{"compound": "gas-phase dissociative ionization e⁻ + Co(CO)(NO)(SMe2) → Co(CO)(SMe2)⁺ + NO + 2 e⁻", "method": "B2GP-PLYP-D3(BJ)//ωB97X-D3(BJ)", "remark": "not checked against measurements", "thermochemical threshold Eth(0 K) [eV]": 7.40}